compound; symmetry; case; functional; remark; result
SiH4 adsorbed on Si-terminated C54-TiSi2(111) precovered with 10.3 Cl per nm²; -; 1.36 nm² cell; rev-vdW-DF2; "this method missed its lab check on clean surfaces; the surface itself rearranges; the layer rearranges into a lower form than its reference; the layer has a lower arrangement that the search missed; may include a further rebuilding of the surface"; adsorption energy E_ads (negative = bound) -0.20 eV
hydroxylated (101) surface of α-cristobalite SiO2 with 4.9 single silanol groups nm⁻²; -; "etch step (*O)Si(OH)3 + H2O(g) + H2O(g) → *OH + H2O(g) + Si(OH)4(g) (H2O breaking the last Si-O back bond, with a second H2O as the proton's relay; once the site has reacted with 2 H2O), 1.63 nm² slab cell"; rev-vdW-DF2//r2SCAN+rVV10; "r2SCAN+rVV10 missed its lab check on barriers; a higher saddle may lie on the way; the saddle covers only a later part of the step"; "activation energy from the adsorbed state 2.37 eV; transition-state energy relative to the separated reactants 0.94 eV"
alpha-Al2O3; -; pair made of H at an interstitial site and a C-on-O substitution, lowest-energy structure taken separately for each charge; DFT-HSE06; not checked against measurements; "(0/-) acceptor level above the valence band 3.62 eV; pressure dependence of the (0/-1) level above E_V, d(E_T − E_V)/dP 10 meV/GPa; pressure coefficient of the depth of the (0/-1) charge transition level below the conduction band edge 41 meV/GPa"
5-layer stack of MoS2 in AbA BcB CbC AcA CbC stacking; -; stacking listed bottom to top, anions in uppercase; HSE06 on r2SCAN+rVV10 geometries; not checked against measurements; "E_C(K) − E_vac,top -4.268 eV; projected weight of the lowest-energy conduction band state on layer 1 from the bottom 0.00 %; projected weight of the lowest-energy conduction band state on layer 2 from the bottom 0.00 %; projected weight of the lowest-energy conduction band state on layer 3 from the bottom 0.00 %; projected weight of the lowest-energy conduction band state on layer 4 from the bottom 100 %; projected weight of the lowest-energy conduction band state on layer 5 from the bottom 0.00 %"
gaseous SnCl(NMe2)2; -; name: chlorobis(dimethylamido)tin; ωB97M-V//ωB97X-D3(BJ); -; "N-centred 2p character of the orbital holding the additional electron in the structurally relaxed anion 65 %; H-centred 1s character of the orbital holding the additional electron in the structurally relaxed anion 16 %; Sn-centred 5s character of the orbital holding the additional electron in the structurally relaxed anion 7 %; Sn-centred 5p character of the orbital holding the additional electron in the structurally relaxed anion 5 %; RMS radius of the excess-electron orbital in the relaxed anion 2.0 Å"
SiMe3(NHSiMe3) adsorbed on TiN(111), with a full layer of O in the places of the next N; -; 0.68 intact molecules per nm²; vdW-DF2; "not checked against measurements; an idealized termination; a bond of the surface opens"; adsorption energy (negative if bound) -1.54 eV
free-standing HfO2 slab (parent phase: tetragonal P42/nmc, orientation: (001), cation layers: 6); -; indices for (a, b, c) = (3.6, 3.6, 5.2) Å, 2 NH3(ads) per 25 Å² on each side; r2SCAN+rVV10; "not checked against measurements; it may have no barrier to the lower form; only metastable"; "mean cation Bader charge Q_B in cation layer 1 from the surface, averaged over the upper and lower faces 2.61 e; mean cation Bader charge Q_B in cation layer 2 from the surface, averaged over the upper and lower faces 2.66 e; mean cation Bader charge Q_B in cation layer 3 from the surface, averaged over the upper and lower faces 2.66 e"
transition state of the gas-phase ligand metathesis of SiH2Cl2 with Al(C2H5)3 yielding SiHCl2CH2CH3 and AlH(C2H5)2; -; reaction path with spin multiplicity 1; ωB97X-D3(BJ); -; "abs(ν_imag) 115 1/cm; r(Si–Al) for the extra bond linking the two reactants 2.59 Å; Si–Al Mayer BO (additional inter-reactant bond) 0.29; total Hirshfeld charge of the reactant 1 fragment -0.13 e"
an N dangling bond (backed by two Si and one Ga) near the interface of Si3N4 on the polar faces of GaN; -; 1.3 Å into the amorphous Si3N4 from interface 1, the Ga face, (0001), of GaN against Si3N4, total charge 0, reaction: N-H + H′2 → N-H′ + HH′; RPBE; "one path at one site in one model; an end point may not be fully relaxed; more than one step, with one saddle converged; not checked against measurements"; forward activation energy 1.24 eV
wurtzite GaN; -; Na-on-Ga substitution, -2 charge state, 1 × 10²⁰ defects per cm³, excluding scattering by free carriers, isotropic average; r2SCAN + T-matrix and Boltzmann transport; "this method missed its lab check on dopants that give free carriers; the defect's scattering is probably a little low"; "decrease in the lattice contribution to the thermal conductivity at 300 K 45 %; additional thermal resistivity at 300 K 3.4 m K/kW"
amorphous InGaZnO4 (cooled at 3 K/ps); -; "O atom (bonded to 1 In, 2 Ga and 1 Zn; 3.79 Å from the defect) at an O vacancy holding one H (charge -1; as H on metal; the missing O was bonded to 2 Ga and 2 Zn; nearest metals Zn at 1.3 Å, Zn at 1.6 Å, Ga at 2.3 Å, In at 2.8 Å and Ga at 3.2 Å)"; LAK on r2SCAN geometries; "such values missed their lab check; a learned potential made the glass; it may ionize in a larger cell; metals trap two of the electrons, and in HSE06 such forms are almost never as stable as charge +1; the sign means little, as η is near 1"; nuclear quadrupole coupling constant C_Q of ¹⁷O -2.87 MHz
aqueous oxidation of the Si-Sb bond of SiH2(OH)-SbH2 (a cluster model of antimony-doped silicon) by H2O2; -; explicit solvation by 3 extra waters, 1 molar etchant, oxidation in more than one elementary step; PBE0-D3(BJ)/SMD//B3LYP-D4; "this method missed its lab check; in ωB97M-V/SMD it lies below a neighboring minimum, so is no barrier from that side"; free energy of TS1 (Si–O formation with H transfer) relative to the isolated reactants at 25 °C 70.1 kJ mol⁻¹
hydrogenated amorphous silicon carbonitride (a-SiCN:H, 21 at.% H, Si46N32C26H28 cell); -; reaction Si-H + NH3 → Si-NH2 + H2 of one molecule with one Si-H bond, at one Si–H bond of length 1.49 Å chosen for a low saddle-point energy, with nearest neighbours 1 H and 3 N for the attacked atom and 1 Si for the leaving atom; r2SCAN+rVV10; "this method missed its lab check on reaction energies; the glass is a bond-switching model; this glass's gap and easiest reactions may be those of defects"; net reaction energy (zero at infinitely separated molecule and glass, byproduct evolved as free gas, exothermic negative) -0.87 eV
amorphous TiO2 with 4.1 OH per nm²; -; "reaction O-H* + Ru(tmm)(CO)3 → O-Ru(CO)3(tmm·H)* (Ru(tmm)(CO)3 = tricarbonyl(trimethylenemethane)ruthenium) at a full inhibitor layer of butylphosphonic acid (bound by BuPO3H2 + OH* → PC4H10O3* + H2O; 3.4 per nm²), less one molecule per cell,, 1.46 nm² cell, gas at 10 Pa"; transition-state theory on HSE06-D3(BJ)//r2SCAN+rVV10; "not checked against measurements; a higher saddle may lie on the way; a lower path may exist; from a constrained structure, not a true saddle; one patch of a glass that a learned potential made; the reference layer relaxed to a lower form; with estimated vibrations"; log k (base 10, k in s⁻¹) for the surface reaction from the adsorbed state at 250 °C -16.1
Ta(NH3)Br2* isomerization to Ta(HBr)(NH2)Br* on ε-TaN(10-11) (N termination); -; -; RPBE//rev-vdW-DF2; this method puts whole depositions too far uphill; reaction energy with each species adsorbed separately 1.19 eV
gaseous Ga(acac)2; -; name: bis(acetylacetonato)gallium; binary-encounter-Bethe (BEB) theory on Hartree-Fock orbitals with an ωB97M-V threshold; not checked against measurements; "Maxwellian electron-impact ionization rate coefficient at T_e = 2 eV 2.2e-15 m³/s; Maxwellian electron-impact ionization rate coefficient at T_e = 3 eV 8.9e-15 m³/s; Maxwellian electron-impact ionization rate coefficient at T_e = 5 eV 4.1e-14 m³/s; Maxwellian electron-impact ionization rate coefficient at T_e = 10 eV 2e-13 m³/s"
bare Ru(0001); -; C atom (bonded to 3 H and C) of intact adsorbed EtI, coverage 0.99 per nm²; RPBE ΔSCF on r2SCAN+rVV10 geometries; "not checked against measurements; at best metastable, as a reacted form is lower"; core-level C 1s binding-energy shift (relative to C bonded to 3 H and C in gaseous EtI, after adding the adsorbate-free surface's work function) -1.35 eV
amorphous indium gallium oxide with an atomic In:Ga ratio of 3:1; -; "In atom (neighbours O at 2.10, 2.15, 2.16, 2.19, 2.36 and 2.36 Å; nearest metal In at 3.12 Å; 4.72 Å from the defect) at an O vacancy holding one H (charge 0; as H on metal; the missing O was bonded to 4 In; nearest metals In at 1.9 Å, In at 2.0 Å, In at 2.4 Å, In at 3.8 Å and In at 3.8 Å)"; LAK on r2SCAN geometries; "a learned potential made the glass; it may ionize in a larger cell; this form is never the stable one in HSE06"; "atomic s spin population ρ_s in the PAW sphere 0.005 electrons; p-electron spin moment of the atom within its PAW sphere 0.002 electrons; d spin density integrated over the atom's PAW sphere 0.001 electrons"
anatase TiO2 with 2 Sc for Ti and 2 interstitial Li in 8 formula units; -; lowest arrangement found, stress-free, space group P-1, the ideal anatase cell's axes a ≤ b, single domain at 0 K and fixed strain; r2SCAN+rVV10 with PBEsol's Born charges and ε∞; "this method missed its lab check; functionals give different space groups"; "directionally averaged static relative permittivity ε_r 68.6; static k-value in the a direction 43.7; b-axis static k value 141; c-axis static dielectric constant 21.5"
Y-doped wurtzite AlN with Y on 33.3% of cation sites; -; film orientation (0001), -2% biaxial strain, Al32Y16N48 simulation cell, one quasi-random structure; r2SCAN+rVV10; -; "mean Z* of Al normal to the c axis 2.60 e; average cc component of the Born effective charge tensor of Al 2.71 e; mean Z* of Y normal to the c axis 3.24 e; average cc component of the Born effective charge tensor of Y 3.32 e; mean Z* of N normal to the c axis -2.81 e; average cc component of the Born effective charge tensor of N -2.91 e"
gas-phase dissociative electron attachment e⁻ + Mg(thd)2 → Mg(thd) + thd⁻; -; thd: 2,2,6,6-tetramethyl-3,5-heptanedionato; ωB97M-V//ωB97X-D3(BJ); not checked against measurements; thermodynamic threshold energy at 0 K 2.79 eV
F-loss channel forming TiFCl2⁻ in DEA to gaseous TiF2Cl2; -; -; B2GP-PLYP-D3(BJ)//ωB97X-D3(BJ); not checked against measurements; thermodynamic threshold energy at 0 K 3.83 eV
interstitial Ru in amorphous MgSiO3; -; q = +1, mean over supercells; DFT-r2SCAN; a learned potential made the glass; "Ru Bader charge, transition-state configuration of migration 0.69 e; net spin moment at the migration saddle point 3 μB; first-neighbor distance of Ru at the saddle point for migration 2.13 Å; elastic strain energy of the glass network at the migration transition state 1.42 eV"
Pca21-phase ZrO2 doped with 12.5% Y and 6.25% Ti (cation-site basis) and containing 3.12% compensating O vacancies (O-site basis); -; stress-free, Zr26Y4Ti2O62 SQS supercell, one configuration; r2SCAN+rVV10; the polar phase is strongly distorted; "density 5.803 g/cm³; effective infrared-active mode frequency 283 1/cm"
amorphous In-Ga-Zn-O (In:Ga:Zn = 1:3:6); -; "O atom (of a hydroxyl; neighbours Ga at 1.91 Å (which has 5 O), In at 2.23 Å (6 O), Zn at 2.24 Å (6 O); H at 0.994 Å; 0.99 Å from the defect) at interstitial H (charge +1; as a hydroxyl; nearest metals Ga at 2.3 Å, Zn at 2.5 Å, In at 2.6 Å, In at 2.9 Å and Ga at 2.9 Å), 1 eV broadening applied, energy calibrant: measured ZnO peak"; r2SCAN with a full core hole; "such values missed their lab check; a learned potential made the glass"; "O K-edge XANES onset energy at σ = 0.25 Mb 533.67 eV; normalized first moment of the O K-edge XAS spectrum over 528–548 eV 539.78 eV; 1st peak energy in O K-XANES (of 2 peaks) 537.1 eV; O K-edge photoabsorption peak location (no. 2 of 2) 539.0 eV"
GeAsSe; Pnna; interstitial Fe; r2SCAN+rVV10 with HSE06 band edges; a lower state may be missing; "ZPL energy for electron capture by the +2 charge state 1.53 eV; Franck–Condon shift for electron capture at charge +2 0.11 eV; average phonon energy for electron capture in charge state +2 23 meV; lower limit on the Huang–Rhys factor for electron capture by a center of charge +2 4.9; classical electron capture barrier for charge state +2 4.51 eV; 300 K emission peak width (FWHM) for capture of a CBM electron by the +2 charge state 0.18 eV"
organosilicate glass (SiCOH) with two methyl groups to three Si (modelled as Si27C18O45H54); -; one NH3 molecule, at one cell's lowest site, centred 1.19 Å from the nearest atom of the undisturbed glass, closest contact H to H 2.44 Å, at rest; r2SCAN+rVV10; the glass is a bond-switching model; "7th highest harmonic frequency from the guest-only partial Hessian 290 1/cm; 8th highest harmonic frequency from the guest-only partial Hessian 210 1/cm; 9th highest harmonic frequency from the guest-only partial Hessian 150 1/cm; 10th highest harmonic frequency from the guest-only partial Hessian 100 1/cm; 11th highest harmonic frequency from the guest-only partial Hessian 90 1/cm"
clean Cu(111) surface; -; S atom (bonded to 2 O, and to Cu of the surface) of intact adsorbed SO2, adsorbate coverage of 1.14 per nm²; PBEsol ΔSCF on r2SCAN+rVV10 geometries; -; S 2p3/2 binding energy (referenced to the Fermi level, calibrated to one measured line) 164.04 eV
the reactant complex of the gas-phase reaction RuCp2 + SiH(OSiH3)3 → RuHCp + Si(OSiH3)3(cyclo[CHCHCHCHCH]); -; "singlet; second reactant: a molecular model of a hydride; surface modeled: silica"; ωB97X-D3(BJ); -; "S − S(separated reactants) at 298 K and 1 bar -182.2 J/(mol K); r(Ru–Si) for the extra bond linking the two reactants 2.33 Å; Ru–Si Mayer BO (additional inter-reactant bond) 0.71; total Hirshfeld charge of the reactant 1 fragment 0.28 e"
Si(100)-(2×1), with one OH and one H on each dimer, and every OH on the same side of the row; -; reaction O-H* + AlCl3 → O-AlCl2* + HCl (first ligand exchange), 1.18 nm² cell; HSE06-D3(BJ)//r2SCAN+rVV10 with a ωB97M-V cluster correction; r2SCAN+rVV10 missed its lab check on barriers; "activation energy from the adsorbed state 1.02 eV; transition-state energy relative to the separated reactants -1.06 eV; activation barrier for the reverse reaction, starting from the adsorbed products 0.60 eV"
splitting of Al(C2H5)2* into Al(C2H5)* + C2H5* on the mixed aluminum/cobalt-terminated CoAl(110) surface; -; -; rev-vdW-DF2; this method missed its lab check; barrier height from the adsorbed reactant to the transition state 0.01 eV
Ag(100) slab, initially bare, with Cl surface coverage of 0.8 atoms per square nanometre; -; reaction Cl(g) → Cl(surface), 1.33 nm² slab cell; r2SCAN+rVV10; this method missed its lab check; mean differential reaction energy over the range from zero to this coverage -3.48 eV